amorphous In-Zn oxide (In:Zn = 5:1), In atom (bonded to 6 O at 2.13 to 2.43 Å), defect-free, quenched sample 3 / LAK on r2SCAN geometries (remark: such values missed their lab check, which had only other elements; a learned potential made the glass) / QCC C_Q for In-115 173 MHz